Calculated properties

| formula | symmetry | case | theory | mean outward shift of the defect site's first shell of neighbours [Å] | largest shift of a host atom [Å] |
|---|---|---|---|---|---|
| cubic RuGe | Pm-3m | neutral missing Ru atom, supercell of 32 atoms | r2SCAN meta-GGA | -0.052 | 0.052 |
| rhombohedral GeBiSbSe$_4$ | R3m | neutral missing Sb atom, supercell of 28 atoms | rev-vdW-DF2 | 0.005 | 0.152 |
| monoclinic ordered MoS$_{0.25}$Se$_{0.25}$Te$_{1.5}$ | Pm | neutral missing Te atom (site 4 of 6), supercell of 24 atoms | rev-vdW-DF2 | -0.093 | 0.131 |
| monoclinic Ga$_2$Al$_4$As$_2$PSb$_3$ | Pm | neutral missing Sb atom (site 3 of 3), supercell of 48 atoms | DFT (PBEsol) | -0.502 | 0.717 |
| monoclinic Sc$_3$Zn$_2$InO$_8$ | Cm | neutral missing Zn atom (site 1 of 2), supercell of 28 atoms | DFT (PBEsol) | 0.236 | 0.302 |
| hexagonal TiMoAlC | P-6m2 | neutral missing Ti atom, supercell of 32 atoms | DFT-LDA | -0.016 | 0.102 |
| trigonal TiSnS$_3$Se | P3m1 | neutral missing S atom (site 2 of 3), supercell of 24 atoms | PBE+D3(BJ) | 0.261 | 0.264 |
| orthorhombic TaMoN$_2$ | Pmm2 | neutral Ta-on-Mo antisite defect, supercell of 32 atoms | DFT (PBE) | -0.013 | 0.020 |
| rhombohedral ordered In$_{0.5}$Ga$_{0.5}$AlO$_3$ | R3 | neutral missing In atom, supercell of 40 atoms | DFT (PBEsol) | 0.090 | 0.367 |
| cubic La$_4$Sb$_3$ | I-43d | neutral missing La atom, supercell of 28 atoms | DFT (PBE) | -0.015 | 0.327 |
| GeSi3O8 | Cmmm | neutral O vacancy (site 2 of 3), 24-atom cell | DFT (PBEsol) | -0.064 | 0.417 |
| trigonal SnGe$_2$SSe$_2$ | P3m1 | neutral Sn-on-Ge antisite defect (next to 3 S and 3 Se), supercell of 24 atoms | DFT (PBEsol) | 0.078 | 0.107 |